{"compound": "the reaction CHCN* → CH* + CN* on Mo(110)", "method": "r2SCAN+rVV10//rev-vdW-DF2", "remark": "the same calculation in rev-vdW-DF2 missed its lab check", "barrier height from the adsorbed reactant to the transition state [eV]": 0.45}
{"compound": "reaction SiO* → O* + Si* on Si-terminated MnP-type RhSi(011) (axes b < a < c)", "method": "r2SCAN+rVV10//rev-vdW-DF2", "remark": "the same calculation in rev-vdW-DF2 missed its lab check", "barrier height from the adsorbed reactant to the transition state [eV]": 1.42, "TS energy vs. gas-phase reactant [eV]": -1.95}
{"compound": "HN(CH3)2* → N(CH3)2* + H* on Ni/Si-terminated NiSi(111)", "method": "r2SCAN+rVV10//rev-vdW-DF2", "remark": "the same calculation in rev-vdW-DF2 missed its lab check", "barrier height from the adsorbed reactant to the transition state [eV]": 0.89, "TS energy vs. gas-phase reactant [eV]": -0.88}
{"compound": "the reaction cyclo[CCH(O)CHCHCH]* → CCHCHCHCHO* on Rh(211)", "method": "r2SCAN+rVV10//rev-vdW-DF2", "remark": "the same calculation in rev-vdW-DF2 missed its lab check; the slab's lower magnetic state isn't used", "barrier height from the adsorbed reactant to the transition state [eV]": 0.86}
{"compound": "reaction SiN(C(CH3)(NCH3))(CH3)* → Me-amd* + Si* on Si-terminated NiSi2(111)", "system": "Me-amd: N,N'-dimethylacetamidinate", "method": "rev-vdW-DF2", "remark": "this method missed its lab check", "barrier height from the adsorbed reactant to the transition state [eV]": 0.60}
{"compound": "the reaction Ir(acac)(CO)2* → Ir(CH3C(O)CC(CH3)O)(CO)2* + H* on Ir(211)", "system": "acac: acetylacetonate", "method": "RPBE//rev-vdW-DF2", "barrier height from the adsorbed reactant to the transition state [eV]": 0.93, "TS energy vs. gas-phase reactant [eV]": -1.04}
{"compound": "elementary step Al(acac)(N(CH3)2)2* → Al(N(CH3)2)2* + acac* over CoAl(110) with mixed Al/Co termination", "system": "acac: acetylacetonate", "method": "rev-vdW-DF2", "remark": "this method missed its lab check", "barrier height from the adsorbed reactant to the transition state [eV]": 0.76, "TS energy vs. gas-phase reactant [eV]": -1.83}
{"compound": "reaction Mo(N(CH3)2)(NH3)* → Mo(HN(CH3)2)(NH2)* on Mo/N-terminated β-Mo2N(001)", "method": "rev-vdW-DF2", "remark": "this method missed its lab check", "barrier height from the adsorbed reactant to the transition state [eV]": 1.48}
{"compound": "CH2CCHCCH* → CH2CCH* + CHC* on Al-terminated RuAl(100)", "method": "RPBE//rev-vdW-DF2", "barrier height from the adsorbed reactant to the transition state [eV]": 1.18, "TS energy vs. gas-phase reactant [eV]": -0.60}
{"compound": "the reaction Ti(N(CH3)2)2(NH)* → Ti(HN(CH3)2)(N(CH3)2)N* on N/Ti-terminated TiN(100)", "method": "rev-vdW-DF2", "remark": "this method missed its lab check", "barrier height from the adsorbed reactant to the transition state [eV]": 1.80}
{"compound": "the reaction RuO(acac)* → Ru(acac)* + O* on Ru(10-15)", "system": "acac: acetylacetonate", "method": "optB88-vdW//rev-vdW-DF2", "remark": "the same calculation in rev-vdW-DF2 missed its lab check", "barrier height from the adsorbed reactant to the transition state [eV]": 0.66}
{"compound": "CoH(a) → Co(a) + H(a) dissociation step on the Co(0001) facet", "method": "optB88-vdW//rev-vdW-DF2", "remark": "the same calculation in rev-vdW-DF2 missed its lab check; the saddle is mainly another motion than the bond's breaking", "barrier height from the adsorbed reactant to the transition state [eV]": 0.04}